Calculations on CdPt3O6 in Cmmm with r2SCAN yield a mass density of 11.23 g/cc, an energy above the convex hull of competing phases of -60 meV atom⁻¹ and a cohesive energy per atom of 4.35 eV/atom. Calculations on cubic MgRh3H in Pm-3m, no. 221 with linear response in r²SCAN yield a λ_ep of 0.31.